Computed values

Cu8K3Se6 in C2/m; r2SCAN; abs. cross section per particle volume (small sphere in water, 400–700 nm) 8.0 μm²/μm³; abs. cross section per particle volume (small sphere in water, 700–1350 nm) 3.3 μm²/μm³
Ti3S in I-4; r2SCAN; abs. cross section per particle volume (small sphere in water, 400–700 nm) 13 μm²/μm³; abs. cross section per particle volume (small sphere in water, 700–1350 nm) 4.1 μm²/μm³
ZnCuPtPd in F-43m; r2SCAN; abs. cross section per particle volume (small sphere in water, 400–700 nm) 19 μm²/μm³; abs. cross section per particle volume (small sphere in water, 700–1350 nm) 5.1 μm²/μm³
IrRh4 in I4/m; r2SCAN; abs. cross section per particle volume (small sphere in water, 400–700 nm) 6.3 μm²/μm³; abs. cross section per particle volume (small sphere in water, 700–1350 nm) 1.5 μm²/μm³
CaAgAu2Zn4 in R-3m; r2SCAN; abs. cross section per particle volume (small sphere in water, 400–700 nm) 22 μm²/μm³; abs. cross section per particle volume (small sphere in water, 700–1350 nm) 2.4 μm²/μm³
InZrNi2 in Pmma; r2SCAN; abs. cross section per particle volume (small sphere in water, 400–700 nm) 15 μm²/μm³; abs. cross section per particle volume (small sphere in water, 700–1350 nm) 4.1 μm²/μm³
Nb3V3Sb2 in Pmm2; r2SCAN; abs. cross section per particle volume (small sphere in water, 400–700 nm) 11 μm²/μm³; abs. cross section per particle volume (small sphere in water, 700–1350 nm) 3.4 μm²/μm³
InCdAuCa in Cmc21; r2SCAN; abs. cross section per particle volume (small sphere in water, 400–700 nm) 14 μm²/μm³; abs. cross section per particle volume (small sphere in water, 700–1350 nm) 5.5 μm²/μm³
PtIr5Rh4 in C2/m; r2SCAN; abs. cross section per particle volume (small sphere in water, 400–700 nm) 6.8 μm²/μm³; abs. cross section per particle volume (small sphere in water, 700–1350 nm) 1.6 μm²/μm³
LaMg2InSn in Cmcm; r2SCAN; abs. cross section per particle volume (small sphere in water, 400–700 nm) 14 μm²/μm³; abs. cross section per particle volume (small sphere in water, 700–1350 nm) 3.5 μm²/μm³
Pd6La5 in Cmmm; r2SCAN; abs. cross section per particle volume (small sphere in water, 400–700 nm) 17 μm²/μm³; abs. cross section per particle volume (small sphere in water, 700–1350 nm) 7.4 μm²/μm³
Al3ZnSr3Ge2 in P-62m; r2SCAN; abs. cross section per particle volume (small sphere in water, 400–700 nm) 15 μm²/μm³; abs. cross section per particle volume (small sphere in water, 700–1350 nm) 3.8 μm²/μm³